DFT results

aqueous [Ca(H2PO4)(H2O)7]⁺, dodecahedral, singlet, ligand bound by 1 phosphoryl O, protonated at phosphoryl O ×2; ligand, in any protonation state: phosphate
functional: B3LYP-D4/C-PCM with no outer waters
distance from the most positive H to its bonded O atom: 0.973 Å
zero point energy EZP: 538.6 kJ/mol
CN(Ca): 8

aqueous [Si(C2H3NO2)(OH)3]⁻, trigonal bipyramidal, singlet, ligand bound by 1 O on N and 1 carbonyl O; ligand, in any protonation state: acetohydroxamate
functional: B3LYP-D4/C-PCM with no outer waters
distance from the most positive H to its bonded O atom: 0.968 Å
zero point energy EZP: 262.6 kJ/mol
CN(Si): 5

Ca(NH3)(H2O)7²⁺ (aq), eight-coordinate square antiprism, spin singlet
functional: B3LYP-D4/C-PCM with no outer waters
distance from the most positive H to its bonded O atom: 0.969 Å
zero point energy EZP: 529.3 kJ/mol
CN(Ca): 8

neutral complex [Ga(C2O4)(OH)(H2O)3] in water, octahedral, singlet, ligand bound by 2 carboxyl O; ligand, in any protonation state: oxalate
functional: B3LYP-D4/C-PCM with no outer waters
distance from the most positive H to its bonded O atom: 0.973 Å
zero point energy EZP: 300.0 kJ/mol
CN(Ga): 6

Fe(C6H5O2)(H2O)4²⁺ (aq), octahedral, sextet, ligand bound by 1 phenolic O and 1 phenolic OH, protonated at coordinated phenolic O; ligand, in any protonation state: catecholate
functional: B3LYP-D4/C-PCM with no outer waters
remark: a ligand is largely a radical, so the oxidation state is only formal
distance from the most positive H to its bonded O atom: 0.974 Å
zero point energy EZP: 515.3 kJ/mol
CN(Fe): 6

Ga(OH)(H2O)5²⁺ (aq), singlet octahedral complex
functional: B3LYP-D4/C-PCM with no outer waters
distance from the most positive H to its bonded O atom: 0.974 Å
zero point energy EZP: 364.4 kJ/mol
CN(Ga): 6

aqueous [Ru(C2H3N3)(OH)(H2O)4]²⁺, octahedral, doublet, ligand bound by 1 ring N, protonated at ring N; ligand, in any protonation state: 1,2,3-triazole
functional: B3LYP-D4/C-PCM with no outer waters
distance from the most positive H to its bonded O atom: 0.974 Å
zero point energy EZP: 468.9 kJ/mol
CN(Ru): 6

aqueous [TiOF3(OH)]²⁻, distorted square pyramidal, singlet
functional: B3LYP-D4/C-PCM with no outer waters
distance from the most positive H to its bonded O atom: 0.968 Å
zero point energy EZP: 54.3 kJ/mol
CN(Ti): 5

aqueous [Ge(C2H3O2)(OH)5]²⁻, octahedral, singlet, ligand bound by 1 carboxyl O; ligand, in any protonation state: acetate
functional: B3LYP-D4/C-PCM with no outer waters
distance from the most positive H to its bonded O atom: 0.968 Å
zero point energy EZP: 307.9 kJ/mol
CN(Ge): 6

aqueous-phase [Fe(C4H4O5)(H2O)4]+, octahedral, sextet, ligand bound by 1 alcohol O and 1 carboxyl O, protonated at carboxyl O; ligand, in any protonation state: L-malate
functional: B3LYP-D4/C-PCM with no outer waters
distance from the most positive H to its bonded O atom: 0.972 Å
zero point energy EZP: 489.4 kJ/mol
CN(Fe): 6

aqueous [Fe(C6H5O7)(H2O)3], octahedral, sextet, ligand bound by 1 alcohol O and 2 carboxyl O, protonated at carboxyl O; ligand, in any protonation state: citrate
functional: B3LYP-D4/C-PCM with no outer waters
distance from the most positive H to its bonded O atom: 0.972 Å
zero point energy EZP: 503.1 kJ/mol
CN(Fe): 6

aqueous-phase [VCl(OH)(H2O)4]+, triplet state, octahedral geometry
functional: B3LYP-D4/C-PCM with no outer waters
distance from the most positive H to its bonded O atom: 0.972 Å
zero point energy EZP: 297.3 kJ/mol
CN(V): 6